H–Si(100)(2×1) with one Si–H bond per dimer atom, C atom (in C3H9HfO3; bonded to 3 H and O; one of 3 alike) of the adsorbed product of the step Si-H* + Hf(OMe)4 → Si-Hf(OMe)3* + MeOH, θ = 0.85 nm⁻² by r²SCAN+rVV10 (remark: the product may have lower forms) => bond length C-H 1.09 Å, bond length C-O 1.40 Å, height above the adsorbate-free surface's top heavy atom 3.8 Å
the gas-phase dissociation AsHEt → AsH + C2H5 by r²SCAN-D4//ωB97X-D3(BJ) (remark: not checked against measurements) => bond dissociation energy at 0 K 2.24 eV
single Mn adatom on freestanding graphene with a six-atom vacancy where one complete ring is removed by RPBE on r²SCAN+rVV10 geometries (remark: the same calculation in r2SCAN+rVV10 missed its lab check) => binding energy (at its deepest site, against the free atom, positive if bound) 6.25 eV, energy relative to an adatom on the pristine sheet (at its deepest site) -6.49 eV
alpha-Al2O3 (R-3c), V_O defect, charge +2, atom: O with 4 Al at 1.87 to 1.97 Å, 2.4 Å from the defect by r2SCAN => Bader charge of O (ground state) -1.68 e, change in the Bader charge of O (from the perfect crystal) -0.01 e
Sc-substituted wurtzite AlN (33.3% of all cation sites) with substitution limited to every second c-plane cation layer, free of stress, Al32Sc16N48 per cell, coherent 180° polarization switching through the hexagonal layered form by r2SCAN (remark: not checked against measurements) => switching barrier 116.4 meV per formula unit, energy of the reversed state relative to the start, with the dopants left in place 0.0 meV per formula unit
polar orthorhombic ZrO2 (space group 29) with a cation-site Ce fraction of 12.5%, mechanically free, single Zr28Ce4O64 SQS, monodomain, long axis as 1, polarization as 3, sign of P taken from the fluorite reference by r2SCAN (remark: not checked against measurements) => elastic constant C44 79 GPa, elastic constant C55 72 GPa, elastic constant C66 105 GPa
reaction TeH(SH)(g) + e⁻ → TeH(g) + SH⁺(g) + 2e⁻ by ωB97M-V//ωB97X-D3(BJ) (remark: not checked against measurements) => thermochemical threshold energy at 0 K 12.47 eV
one Pt atom on free-standing graphene with a divacancy whose 4 rim atoms are replaced by O by HSE06+rVV10 on r²SCAN+rVV10 geometries (remark: not checked against measurements) => barrier to pass through the sheet from where it lands 2.90 eV
inward hopping of N atoms at the Al3Sc(111) surface with Al/Sc termination, N overlayer of areal density 4.6 nm⁻² (4 atoms per cell), most weakly held atom penetrating from its optimal site on the surface to its optimal site no more than 2.15 Å beneath it, remainder left adsorbed by r²SCAN+rVV10 on rescaled rev-vdW-DF2 geometries (remark: not checked against measurements) => overall barrier (without zero-point energy) 0.97 eV
Ta2C (P-3m1), dissolved Al, rich limits set by the pure elements or spontaneous vacancies, ignoring other compounds by RPBE on r²SCAN geometries (remark: the same calculation in r2SCAN missed its lab check) => equilibrium activation energy of diffusion by Ta vacancies, from its most stable site (Ta-rich) 7.91 eV, equilibrium activation energy of diffusion by Ta vacancies, from its most stable site (C-rich) 6.92 eV
free-standing HfO2(111) (rhombohedral R3 parent phase, thickness of 5 cation layers), indexed on a 5.1 × 5.1 × 5.1 Å cell, with 4 H2O taken up on each face per 44 Å² cell, faces named by its polarization as cut by r²SCAN on r²SCAN+rVV10 geometries (remark: not checked against measurements; the film left that phase as it relaxed, and what it became depends on the search) => excess energy per surface area (mean of both faces, relative to the crystal and free H2O at 0 K) -0.651 J/m², energy relative to the bulk monoclinic (P21/c) phase and free H2O at 0 K 24.7 meV per cation
clean NiO(100) surface, etch step *Ni + *OH + HBr(g) → *Ni-Br + H2O(g) (HBr turning OH into H2O; once the site has reacted with 1 HBr), 1.38 nm² supercell by r²SCAN+rVV10 (remark: no Hubbard U) => length of the new Ni-Br bond in the product 2.54 Å
BCl adsorbed on the Ir(111) surface by r²SCAN+rVV10//rev-vdW-DF2 (remark: the same calculation in rev-vdW-DF2 missed its lab check) => formation energy (against BH3(g), HCl(g) and H2(g)) -3.22 eV
ordered Ga0.125Al0.875N (Cm), Be_Al defect, ordered alloy, Wyckoff position 4b, coordinated by 4 N at an average distance of 1.89 Å by r2SCAN => distance from the Be atom to its nearest neighbour, N (charge 0) 1.70 Å, displacement of the Be atom from the lattice site (charge 0) 0.40 Å
clean RuAl(110) surface, surface Ru atom (bonded to 6 Al and 4 Ru, and to Cl of the adsorbate; level with the adsorbate-free surface's top heavy atom; one of 3 alike) beside reacted WCl5 (split into Cl3W (on Al and Ru) and 2 × Cl (on Al and Ru)), θ = 1.00 nm⁻² by RPBE ΔSCF on r²SCAN+rVV10 geometries (remark: its lab check passed, but had no case like this; other products may be lower) => core-level Ru 3d5/2 binding-energy shift (relative to the substrate's own line) -0.03 eV
glassy InGaZnO4, O atom (bonded to 2 Ga and 2 Zn at 1.94 to 2.08 Å), quenched sample no. 6, free of defects by r2SCAN (remark: such values missed their lab check; a learned potential made the glass) => quadrupole coupling C_Q of ¹⁷O -1.87 MHz, field-gradient asymmetry η 0.14
wz-BeO with a cation-site Mg concentration of 8.33%, zero stress, one Be44Mg4O48 special quasirandom structure (SQS), single-domain by r²SCAN+rVV10 (remark: not checked against measurements) => piezoelectric constant d33 2.2 pm/V, piezoelectric constant d31 -1.0 pm/V, piezoelectric constant d15 -0.7 pm/V, piezoelectric constant d33,f of a clamped film (along c) 1.73 pm/V
elementary step SiH2F* + * → SiH2* + F* on C54-TiSi2(111) with Si termination by harmonic transition-state theory on RPBE//rev-vdW-DF2 => log10 of the forward rate constant in s⁻¹ (200 °C) 10.5, log10 of the forward rate constant in s⁻¹ (300 °C) 10.9, log10 of the forward rate constant in s⁻¹ (400 °C) 11.2, log10 of the backward rate constant in s⁻¹ (300 °C, per site at unit coverages) 9.7
low quartz (SiO2), O_i defect, charge +1, spin 1/2, about C1 symmetry, nucleus: O with 1 O at 1.31 Å and 1 Si at 1.77 Å, part of the defect, 1.31 Å from the atom with the most spin by HSE06 => principal ¹⁷O hyperfine value (smallest in size) 39.4 MHz, principal ¹⁷O hyperfine value (middle in size) 42.7 MHz, principal ¹⁷O hyperfine value (largest in size) -217 MHz, core-polarization part of the isotropic ¹⁷O hyperfine coupling 70.3 MHz
the gas-phase ligand exchange WF6 + SiH(CH3)3 → WHF5 + SiF(CH3)3 by transition-state theory with Eckart tunneling on ωB97M-V//ωB97X-D3(BJ) (remark: not checked against measurements; part of the path wasn't followed, so the barrier may be higher) => log10 of the reaction probability per collision (100 °C, high-pressure limit) -16.2, log10 of the reaction probability per collision (200 °C, high-pressure limit) -13.8, log10 of the reaction probability per collision (300 °C, high-pressure limit) -12.3, log10 of the reaction probability per collision (400 °C, high-pressure limit) -11.2
reaction SiCH3* + H* → CH4* + Si* on Si-terminated tetragonal MoSi2(112) precovered with 14.5 O per nm², supercell area of 1.24 nm² by rev-vdW-DF2 (remark: the layer has a lower arrangement that the search missed; the surface itself rearranges; the layer rearranges into a higher form than its reference, and a lower one may exist; may include a further rebuilding of the surface) => C-Si distance in the transition state (breaking bond) 2.25 Å, C-H distance in the transition state (forming bond) 1.35 Å, magnitude of the transition state's imaginary frequency (rigid slab) 1177 cm-1, net Bader charge on the adsorbate in the transition state 0.16 e, zero-point correction to the forward barrier -0.12 eV
carbon interstitial in an asymmetric Σ27 CSL boundary of fcc rhodium, misorientation angle 35.4°, boundary planes (1 -4 1)/(-11 -4 5), position 16 in the MLIP stability order of 129 sites (most stable = 1), coverage of 1.09 solute atoms per nm² by r2SCAN => shortest C-Rh distance 1.90 Å, Bader charge of the C solute -0.45 e, Voronoi volume of the C solute 10.3 Å³
Cu (Fm-3m), cleavage through a sheet of interstitial H in the (110) plane, 2.77 H per nm² or 1 per 4 primitive cells of the plane, neutral cell, cut between atomic planes 1.26 Å apart, with H in the crystal before cleaving by r2SCAN => Bader charge of H -0.27 e, shortest H-Cu distance 1.829 Å, expansion normal to the sheet 0.05 Å
single gas-phase pair of neutral As and Rh atoms, lowest-energy electronic state found by scalar-relativistic r²SCAN => highest occupied orbital energy (0.7 Å apart) -4.78 eV, highest occupied orbital energy (0.8 Å apart) -5.05 eV, highest occupied orbital energy (0.9 Å apart) -4.98 eV, highest occupied orbital energy (1 Å apart) -4.76 eV, highest occupied orbital energy (1.1 Å apart) -4.26 eV, highest occupied orbital energy (1.2 Å apart) -4.06 eV
O-precovered Ru(0001) (0.25 ML, hcp sites, 2×2), surface Ru atom (bonded to 9 Ru, and to O of the adsorbate; 1.2 Å below the adsorbate-free surface's top heavy atom) beside intact adsorbed BuOH, θ = 0.99 nm⁻² by r²SCAN ΔSCF on r²SCAN+rVV10 geometries (remark: its lab check passed, but had no case like this) => core-level Ru 3d5/2 binding energy (from the Fermi level, calibrated to one measured line) 279.69 eV, core-level Ru 3d5/2 binding-energy shift (relative to the substrate's own line) -0.31 eV, initial-state part of the Ru 3d5/2 shift (relative to the substrate's own line) -0.26 eV, final-state (screening) part of the Ru 3d5/2 shift (relative to the substrate's own line) -0.05 eV
an interstitial N2 molecule in amorphous Ga-Zn oxide (Ga:Zn = 2:1), at a site beside a void where it rests at charge 0 as an N2 molecule, with N bonded to no metal, and N bonded to Zn at 2.34 Å, Fermi level at the conduction band minimum, against N2 gas by HSE06 (remark: a learned potential made the glass; not checked against measurements; without dispersion; one site in one model) => formation energy (charge 0) 0.89 eV
2H-WSe2, Ti_W defect, 2H polytype, at the measured lattice, charge -2, atom: W with 6 Se at 2.52 to 2.53 Å, 3.3 Å from the defect by PBEsol ΔSCF on r²SCAN geometries (remark: such values missed their lab check, which had only other elements) => core-level W 4f binding-energy shift (relative to the perfect crystal) -0.85 eV
single gas-phase pair of neutral As and Kr atoms, energies in the center-of-mass system, collision at zero impact parameter, lowest state found by scalar-relativistic PBE0 (remark: not checked against measurements) => distance of closest approach (at 1 eV) 2.604 Å, distance of closest approach (at 3 eV) 2.090 Å, distance of closest approach (at 10 eV) 1.707 Å, distance of closest approach (at 30 eV) 1.413 Å, distance of closest approach (at 100 eV) 1.101 Å, distance of closest approach (at 300 eV) 0.837 Å
Pt (Fm-3m), freestanding [110]-oriented nanowire, 1.95 nm in diameter,, 55 atoms per unit cell by RPBE on rescaled PBEsol geometries (remark: this method missed its lab check on elements' work functions) => work function 5.43 eV
an isolated pair of neutral Cr and Mn atoms, lowest electronic state found, relative to the separate atoms by scalar-relativistic CCSD(T) (remark: not checked against measurements) => interaction energy (0.25 Å apart) 6759.2 eV, interaction energy (0.3 Å apart) 4320.9 eV, interaction energy (0.35 Å apart) 2905.7 eV, interaction energy (0.4 Å apart) 2049.9 eV, interaction energy (0.45 Å apart) 1495.1 eV, interaction energy (0.5 Å apart) 1063.9 eV
Zn at the Σ13 (431)[-111] symmetric tilt grain boundary in bcc Mo, substituting for Mo 2.3 Å from the boundary plane, one solute atom per 1.01 nm² by r2SCAN (remark: this method missed its lab check) => segregation energy from a substitutional site in bulk Mo (negative if bound) -0.14 eV
diamond-cubic Ge (Fd-3m), Ga on Ge's site, charge -1, no free-carrier scattering, 1e20 defects/cm³, 300 K, relaxation-time approximation by HSE06 (partly with r²SCAN force constants) + T-matrix and Boltzmann transport (remark: the same calculation in r2SCAN missed its lab check on dopants that give free carriers) => phonon frequency (below which 50% of the heat is carried) 1.5 THz, phonon mean free path (below which 50% of the heat is carried) 470 nm